Calculations on Be4CuSc (P-6m2, No. 187) with DFT-r2SCAN yield a line resistivity at 8 nm linewidth and 300 K (square cross-section, r2SCAN) of 17.0 micro-ohm cm.

Calculations on AlHf2C MAX phase with DFT-r2SCAN yield a line resistivity at 8 nm linewidth and 300 K (square cross-section, r2SCAN) of 22.2 micro-ohm cm.

Calculations on Ga2Zr (Imma, No. 74) with DFT-r2SCAN yield a line resistivity at 8 nm linewidth and 300 K (square cross-section, r2SCAN) of 56.8 micro-ohm cm.

Calculations on InCu4Li (F-43m, No. 216) with DFT-r2SCAN yield a line resistivity at 8 nm linewidth and 300 K (square cross-section, r2SCAN) of 19.9 micro-ohm cm.

Calculations on SnCuZr (P63mc, No. 186) with DFT-r2SCAN yield a line resistivity at 8 nm linewidth and 300 K (square cross-section, r2SCAN) of 29.2 micro-ohm cm.

With DFT-r2SCAN, we obtain for Cu6AlSn (Pmm2) a line resistivity at 8 nm linewidth and 300 K (square cross-section, r2SCAN) of 13.4 micro-ohm cm.

Calculations on Be3PdNi2 (P4/mmm, No. 123) with DFT-r2SCAN yield a line resistivity at 8 nm linewidth and 300 K (square cross-section, r2SCAN) of 16.1 micro-ohm cm.

With DFT-r2SCAN, we obtain for TcZrSb (I4/mmm, No. 139) a line resistivity at 8 nm linewidth and 300 K (square cross-section, r2SCAN) of 48.9 micro-ohm cm.

With DFT-r2SCAN, we obtain for Ga3Ti (I4/mmm, No. 139) a line resistivity at 8 nm linewidth and 300 K (square cross-section, r2SCAN) of 27.4 micro-ohm cm.

With DFT-r2SCAN, we obtain for Pd2CaSrH4 (P4/mmm, No. 123) a line resistivity at 8 nm linewidth and 300 K (square cross-section, r2SCAN) of 13.7 micro-ohm cm.

With DFT-r2SCAN, we obtain for Sn3Zr5S (P63/mcm, No. 193) a line resistivity at 8 nm linewidth and 300 K (square cross-section, r2SCAN) of 40.8 micro-ohm cm.

With DFT-r2SCAN, we obtain for PtCaSi3 (I4mm, No. 107) a line resistivity at 8 nm linewidth and 300 K (square cross-section, r2SCAN) of 38.9 micro-ohm cm.